MoSi2 [I4/mmm], stoichiometric crystal by PBEsol + transition-state theory with r²SCAN vibrations (remark: the same calculation in r2SCAN missed its lab check on diffusion in compounds; may not be converged with the cell's size; a lower path may exist) => Ea of Mo net-transport diffusivity (not tracer) at 300 °C, ⊥ c 6.73 eV, lg(D⊥c/(cm²/s)) of Mo, net-transport non-tracer diffusivity, T = 100 °C -89.8, lg(D⊥c/(cm²/s)) of Mo, net-transport non-tracer diffusivity, T = 300 °C -58.1, lg(D⊥c/(cm²/s)) of Mo, net-transport non-tracer diffusivity, T = 400 °C -49.3